4H-carborundum, diffusion of interstitial H, path: the lowest for long-range travel within one plane, charge +1; r2SCAN meta-GGA (remark: a rival form or path lies close; not checked against measurements); lowest principal component of the activation elastic dipole tensor, transition state minus the orientation average of the ground state (positive if the crystal expands) -6.0 eV; middle eigenvalue of ΔP = P_saddle − ⟨P_ground state⟩, with ⟨ ⟩ the average over orientations (positive for lattice expansion) 0.4 eV; max. principal value of the migration dipole tensor, transition state minus orientational average of the ground state (> 0 for expansion) 2.3 eV
bixbyite diindium trioxide in Ia-3, diffusion of interstitial Be, path: the lowest for long-range travel, charge +2; HSE06 hybrid DFT (remark: a rival form or path lies close; not checked against measurements); lowest principal component of the activation elastic dipole tensor, transition state minus the orientation average of the ground state (positive if the crystal expands) -14.1 eV; middle eigenvalue of ΔP = P_saddle − ⟨P_ground state⟩, with ⟨ ⟩ the average over orientations (positive for lattice expansion) -2.6 eV; max. principal value of the migration dipole tensor, transition state minus orientational average of the ground state (> 0 for expansion) 0.9 eV